Computed values

neutral loss of NH$_2$ on electron ionization of gaseous MgF(NH$_2$) (products: MgF⁺ + NH$_2$ + 2 e⁻) by B2GP-PLYP-D3(BJ)//ωB97X-D3(BJ) (remark: not checked against measurements) -> thermochemical threshold energy at 0 K 11.38 eV
dissociative electron attachment to gas-phase RhCl₂Br yielding RhClBr⁻ + Cl by PBE0-D3(BJ)//ωB97X-D3(BJ) (remark: not checked against measurements; a ground state's spin is unsure) -> thermochemical threshold energy at 0 K -1.16 eV
gas-phase dipolar dissociation e⁻ + Al(GeH₃)Cl₂ → AlCl₂⁻ + GeH₃⁺ + e⁻ by r2SCAN-D4//ωB97X-D3(BJ) (remark: not checked against measurements) -> thermochemical threshold energy at 0 K 8.84 eV
gas-phase dissociative ionization e⁻ + IrCp(SMe2) → Ir(SMe2) + Cp⁺ + 2 e⁻ by r2SCAN-D4//ωB97X-D3(BJ) (remark: not checked against measurements; a ground state's spin is unsure) -> thermochemical threshold energy at 0 K 11.67 eV
dissociative electron attachment to gas-phase SnH(vinyl) yielding C$_2$H$_3$⁻ and neutral SnH by CCSD(T)//ωB97X-D3(BJ) (remark: not checked against measurements) -> thermochemical threshold energy at 0 K 2.07 eV
polar dissociation of an isolated BCl(NH$_2$) molecule to BCl⁺ and NH$_2$⁻ by electron impact by B2GP-PLYP-D3(BJ)//ωB97X-D3(BJ) (remark: not checked against measurements) -> thermochemical threshold energy at 0 K 13.23 eV
gas-phase ion-pair formation e⁻ + MgCp(SH) → Mg(SH)⁺ + Cp⁻ + e⁻ by r2SCAN-D4//ωB97X-D3(BJ) (remark: not checked against measurements) -> thermochemical threshold energy at 0 K 9.11 eV
gas-phase ion-pair formation e⁻ + GeMe2(NH2)2 → GeMe2(NH2)⁺ + NH2⁻ + e⁻ by ωB97M-V//ωB97X-D3(BJ) (remark: not checked against measurements) -> thermochemical threshold energy at 0 K 8.97 eV
the gas-phase dissociative ionization e⁻ + Ir(CO) → Ir + CO⁺ + 2 e⁻ by r2SCAN-D4//ωB97X-D3(BJ) (remark: not checked against measurements) -> thermochemical threshold energy at 0 K 16.97 eV
electron-induced heterolytic cleavage GeF$_2$Br$_2$ → GeFBr$_2$⁺ + F⁻ in the gas phase by CCSD(T)//ωB97X-D3(BJ) (remark: not checked against measurements) -> thermochemical threshold energy at 0 K 10.33 eV
the gas-phase dissociative electron attachment e⁻ + AgCl(C2H4) → Ag(C2H4)⁻ (as loosely held pieces) + Cl by r2SCAN-D4//ωB97X-D3(BJ) (remark: not checked against measurements) -> thermochemical threshold energy at 0 K 3.18 eV
the gas-phase dissociative electron attachment e⁻ + MoCp(OMe) → MoCp + OCH3⁻ by PBE0-D3(BJ)//ωB97X-D3(BJ) (remark: not checked against measurements) -> thermochemical threshold energy at 0 K 3.36 eV